DFT results

| Formula | Symmetry | Case | experiment | Method | Remark | Result |
|---|---|---|---|---|---|---|
| rutile ZnF2(110) slab | - | 6.8-Å-thick slab | - | PBEsol+D3 | - | E_surf 0.78 J/m^2 |
| AlGa3N4 | P3m1 | - | - | DFT (PBEsol) | - | volume 11.1 Å³/atom |
| Ga3PAs2(100) slab | Pmn21, orthorhombic | 4.0-Å-thick slab | - | DFT (PBEsol) | - | electron affinity (EA) 3.75 eV |
| RhAl | R-3m, rhombohedral | - | - | vdW-DF-cx | doubtful | electronic density of states near the Fermi level (within about 0.4 eV) 0.298 states/eV per atom |
| CoNiAl2(010) slab | Pmc21, orthorhombic | 4.9-Å-thick slab | - | revPBE | doubtful: it includes the strain energy of another functional's geometry | E_surf 1.66 J/m^2 |
| TiSb2 | - | (101)-oriented film, about 11 Å thick, with lead in place of the outermost antimony | - | DFT-LDA | - | work function 4.19 eV |
| FeS | P4/nmm, tetragonal | - | FeS (troilite, P-62c): formation enthalpy -100 kJ/mol (298.15 K) | DFT (PBE) | doubtful: it includes the strain energy of another functional's geometry | formation energy from the elements -0.47 eV atom⁻¹ |
| Li2BaCaH6 | Fm-3m, cubic | - | - | MACE-MPA-0 (machine-learned potential) | - | bulk modulus K 53 GPa |
| Pt2GeSi | P4mm, tetragonal | - | - | MACE-MPA-0 (machine-learned potential) | - | frequency of the lowest Γ-point optical mode (negative values denote imaginary frequencies) 75.04 cm^-1 |
| rock-salt GaN | - | neutral N vacancy (V_{N}), 32-atom supercell, Ga-rich conditions | - | DFT (PBE) | - | formation energy 1.84 eV |
| Hg2MgS2Se | I-4m2 | (100) surface, 8.4 Å film | - | DFT (PBEsol) | - | electron affinity (EA) 4.59 eV |
| Ru4GeSi | Pmn21, orthorhombic | - | - | MACE-MPA-0 (machine-learned potential) | - | formation energy from the elements -0.24 eV atom⁻¹ |